First-principles data

When BP (space group F-43m) doped with 6.7×10²⁰ cm⁻³ C occupying 1.56% of the B sublattice (periodic charge-neutral doping, pristine r2SCAN lattice constants, SOC not included) is calculated with LAK on r2SCAN geometries (remark: not checked against measurements), the shift on doping of the lowest level into which the conduction band edge splits is -0.107 eV, the spectral weight of the lowest level into which the conduction band edge splits is 79 %, the shift on doping of the second-lowest level into which the conduction band edge splits is 0.047 eV and the spectral weight of the second-lowest level into which the conduction band edge splits is 14 %.
When a Ga atom (with a share of the trapped electrons; neighbours O at 1.94, 2.00, 2.01 and 2.20 Å; nearest metal Ga at 2.54 Å; 3.38 Å from the defect) at interstitial H (charge -1; as a hydroxyl; nearest metals Ga at 2.4 Å, Ga at 2.5 Å, Ga at 2.5 Å, Ga at 2.7 Å and Ga at 2.8 Å) in non-crystalline In-Ga oxide of metal composition In:Ga = 1:5 is calculated with HSE06 on r2SCAN geometries (remark: such values missed their lab check; a learned potential made the glass; metals trap two of the electrons, and in HSE06 such forms are almost never as stable as charge +1), the quadrupole coupling C_Q of ⁷¹Ga is -14.6 MHz and the field-gradient asymmetry η is 0.13.
We ran PBE0-D3(BJ)/SMD//B3LYP-D4 on Si–Si acid hydrolysis of SiH(OH)2-SiH3 (silicon cluster model, aqueous, with H3O⁺) (extra explicit H2O: 3, etchant: 1 mol/L, pathway: direct, no adduct) (remark: this method missed its lab check; probably too high, as the hydronium must stay beside the bond) and found that its Gibbs energy barrier at 25 °C (largest rise from the reactants or any minimum reached first) is 139.5 kJ/mol and its log10 of the Eyring rate per bond in s⁻¹ (25 °C, 1 mol/L of etchant) is -11.6.
We ran DD-r2SCAN on Tc on Ti's site in rutile TiO2 (P42/mnm) (net spin 3 μB at charge 0 and 2 μB at charge -1) (remark: depends on the cell's size; the host also self-traps holes; from an extrapolated curve; such barriers missed their lab check, and real ones can be far lower) and found that its Marcus capture barrier (hole capture at charge -1) is 1.50 eV.
We ran HSE06 ΔSCF on r2SCAN+rVV10 geometries on a C atom (in C4H10O2Si; bonded to 3 H and C; one of 2 alike) of the adsorbed product of the step O-H* + O-Si(OEt)3* → (O)2Si(OEt)2* + EtOH (earlier: Si(OEt)4 binds at O-H and loses OEt as EtOH) on hydroxylated α-Al2O3(0001), with 15.3 bridging OH per nm² (coverage 0.73 per nm²) (remark: not checked against measurements; the product may have lower forms) and found that its core-level C 1s binding-energy shift (relative to C bonded to 3 H and C in gaseous Si(OEt)4) is -1.00 eV.
We ran LAK on r2SCAN geometries on a Zn atom (neighbours O at 1.93 and 1.95 Å; nearest metal Zn at 2.69 Å; 3.19 Å from the defect) with the most spin in its sphere at an O vacancy holding one H (charge 0; as H on metal; the missing O was bonded to 1 In and 2 Zn; nearest metals Zn at 1.8 Å, Zn at 1.9 Å, In at 2.7 Å, Zn at 3.2 Å and Zn at 3.7 Å) in non-crystalline In-Zn oxide of metal composition In:Zn = 1:1 (remark: not checked against measurements; a learned potential made the glass; the isotropic part lacks core polarization; this form is never the stable one in HSE06) and found that its isotropic ⁶⁷Zn hyperfine coupling is 655 MHz, its principal ⁶⁷Zn hyperfine value (smallest in size) is 644 MHz, its principal ⁶⁷Zn hyperfine value (middle in size) is 645 MHz and its principal ⁶⁷Zn hyperfine value (largest in size) is 677 MHz.
When gaseous MoCpCl(CO) (name: carbonylchloro(cyclopentadienyl)molybdenum) is calculated with binary-encounter-Bethe (BEB) theory on Hartree-Fock orbitals with an ωB97M-V threshold (remark: not checked against measurements), the electron-impact ionization rate coefficient (Maxwellian electrons, kT = 2 eV) is 8.6e-16 m³/s.
We ran DFT-HSE06 on a Se substitutional paired with a Bi substitutional (Se_Si–Bi_Si) in Si (elemental silicon) (charge 0, spin 1/2, about C3v symmetry, nucleus: Si with 4 Si at 2.34 to 2.36 Å, 5.79 Å from the atom with the most spin, mean of 3 alike) (remark: probably depends on the cell's size) and found that its net spin on the atom (in its Voronoi cell) is 0.005 electrons, its net s spin on the atom (in its PAW sphere) is 0.002 electrons and its net p spin on the atom (in its PAW sphere) is 0.001 electrons.
When a Ga atom (neighbours O at 1.81, 1.84, 1.86 and 1.86 Å; nearest metal Ga at 2.99 Å; 4.68 Å from the defect) at an O vacancy holding one H (charge 0; as H on metal; the missing O was bonded to 3 Ga; nearest metals Ga at 2.0 Å, Ga at 2.0 Å, Ga at 2.1 Å, Ga at 3.2 Å and Ga at 3.4 Å) in non-crystalline Ga-Zn oxide of metal composition Ga:Zn = 5:1 is calculated with LAK on r2SCAN geometries (remark: a learned potential made the glass; it may ionize in a larger cell; this form is never the stable one in HSE06), the net s spin on the atom (in its PAW sphere) is 0.010 electrons, the net p spin on the atom (in its PAW sphere) is 0.004 electrons and the net d spin on the atom (in its PAW sphere) is 0.001 electrons.
When a Na interstitial defect paired with Ge substituting for Si (Na_i–Ge_Si) in α-quartz silicon(IV) oxide (P3_221) (spin magnetic moments of 1 and 0 μB in charge states 0 and -1, respectively, metastable in charge state -1) is calculated with HISS (remark: one charge is never the lowest (negative U); this method missed its lab check), the transition level above valence band (0/-1) is 6.26 eV and the transition level below conduction band (0/-1) is 2.71 eV.
We ran rev-vdW-DF2 on the surface step H2* + Cl* → HCl* + H* over Si-terminated Mo5Si3(110) (remark: this method missed its lab check) and found that its activation barrier from the separately adsorbed reactants is 1.37 eV.
We ran rev-vdW-DF2 on an ordered monolayer of the phosphonic acid C11H25O4P (R-PO(OH)2 → RPO3H* + ½ H2, R = 11-hydroxyundecyl) on clean NiAl(110) surface (4.33 molecules/nm², 1 per cell) (remark: this kind of calculation missed its lab check) and found that its monolayer thickness (from the uncoated surface's top atom to the molecules', not counting H) is 15.2 Å.
We ran HISS on a H interstitial defect paired with Se substituting for As (H_i–Se_As) in GaAs (gallium monoarsenide) (spin magnetic moments of 0 and 1 μB in charge states +2 and +1, respectively, metastable in charge state +1) (remark: one charge is never the lowest (negative U); the pair isn't bound at some charges; such values missed their lab check) and found that its emission width at 0 K (electron capture at charge +2) is 0.17 eV and its emission width at 0 K (hole capture at charge +1) is 0.23 eV.
We ran DFT-r2SCAN on a Ga atom (bonded to 5 O; 3.89 Å from the defect) at interstitial H (charge -1; as H on metal; nearest metals Ga at 1.7 Å, In at 2.1 Å, Zn at 3.5 Å, Ga at 3.6 Å and Ga at 3.8 Å) in amorphous In-Ga-Zn-O (In:Ga:Zn = 1:2:1) (remark: not checked against measurements; a learned potential made the glass; usually not the lowest form at this charge; includes a lasting rearrangement of the glass; without the cell's charged background, about 0.2 eV higher per unit of positive charge; with the core hole its sign may differ) and found that its initial-state Ga 1s binding-energy shift (relative to its element's mean in the defect-free film) is -0.24 eV and its initial-state Ga 1s binding-energy shift (relative to the same atom without the defect) is 0.07 eV.
We ran optB88-vdW on rev-vdW-DF2 geometries on an ordered monolayer of the alcohol C8H18O (R-OH → RO* + ½ H2, R = octyl) on Ag(111) (clean surface) (5.56 molecules/nm², 2 per cell) (remark: not checked against measurements) and found that its reaction energy per molecule (from the uncoated surface and the gas, negative if favourable) is -0.68 eV.
When an O atom (bonded to 3 In; 3.01 Å from the defect) at an O vacancy with one H 2.6 Å away (charge -1; as H on metal; the missing O was bonded to 3 In and 1 Ga; the metals nearest to the vacant site are In at 1.7 Å, Ga at 2.2 Å, In at 2.2 Å, Ga at 2.5 Å and Ga at 3.5 Å) in non-crystalline In-Ga oxide of metal composition In:Ga = 2:1 is calculated with DFT-r2SCAN (remark: such values missed their lab check; a learned potential made the glass; metals trap two of the electrons, and in HSE06 such forms are almost never as stable as charge +1), the quadrupole coupling C_Q of ¹⁷O is 3.55 MHz and the field-gradient asymmetry η is 0.32.